Computed values

With r2SCAN meta-GGA, we obtain for Zr2AuN [Cmcm] a 11 component of the elastic stiffness tensor in Voigt notation of 310 GPa, a 12 component of the elastic stiffness tensor in Voigt notation of 93.6 GPa, a 13 component of the elastic stiffness tensor in Voigt notation of 109 GPa, a 22 component of the elastic stiffness tensor in Voigt notation of 306 GPa, a 23 component of the elastic stiffness tensor in Voigt notation of 135 GPa and a 33 component of the elastic stiffness tensor in Voigt notation of 334 GPa.

With r2SCAN+rVV10, we obtain for C12H13CdNO6S2 [P21] an elastic shear modulus of 6.0 GPa, a Young's modulus E of 15.8 GPa, a Poisson's ratio of 0.32, a density ρ of 2.04 g cm⁻³, a bulk modulus (K) of 14.3 GPa and an A_U of 2.6.

With r2SCAN meta-GGA, we obtain for CaZrIr4 [F-43m] a binding energy per atom relative to free atoms (SOC included) of 6.18 eV per atom.

Calculations on Mg5Ag3In [P63/mcm] with r2SCAN meta-GGA yield an electronic DOS at the Fermi energy of 0.27 per eV per atom.